{"formula": "Cs2MgI2Br2", "sg": "I4/mmm, no. 139", "xc": "DFT (r2SCAN)", "crystal density [g cm⁻³]": 4.10, "signed distance to the hull of all other phases (positive above) [meV/atom]": 10, "energy of cohesion [eV per atom]": 2.94}
{"formula": "FeBrCl2", "sg": "C2/m, no. 12", "xc": "r2SCAN+U+rVV10", "crystal density [g cm⁻³]": 3.49, "signed distance to the hull of all other phases (positive above) [meV/atom]": -1}
{"formula": "K2CoPdF6", "sg": "P21/c", "xc": "r2SCAN+U", "crystal density [g cm⁻³]": 4.14, "signed distance to the hull of all other phases (positive above) [meV/atom]": 6}
{"formula": "Na2PdO2", "sg": "Immm, no. 71", "xc": "r2SCAN+rVV10", "crystal density [g cm⁻³]": 4.62, "signed distance to the hull of all other phases (positive above) [meV/atom]": -60, "energy of cohesion [eV per atom]": 3.73, "measured": "Na2PdO2 (orthorhombic): density 4.6 g/cm³ (X-ray density, X-ray diffraction)"}
{"formula": "Mn3Pt", "sg": "P63/mmc, no. 194", "xc": "DFT (r2SCAN)", "crystal density [g cm⁻³]": 10.27, "energy of cohesion [eV per atom]": 4.30, "DOS at the Fermi level [per eV per atom]": 0.478}
{"formula": "Eu3Sn", "sg": "Pm-3m, no. 221", "xc": "DFT (r2SCAN)", "crystal density [g cm⁻³]": 7.44, "signed distance to the hull of all other phases (positive above) [meV/atom]": 23, "energy of cohesion [eV per atom]": 2.98, "DOS at the Fermi level [per eV per atom]": 0.60}
{"formula": "CsNa2Pb2Cl7", "sg": "I4/mmm, no. 139", "xc": "DFT-PBEsol", "crystal density [g cm⁻³]": 3.85}
{"formula": "Ca3RhO6", "sg": "P21/c", "xc": "DFT (r2SCAN)", "crystal density [g cm⁻³]": 4.18, "energy of cohesion [eV per atom]": 5.11}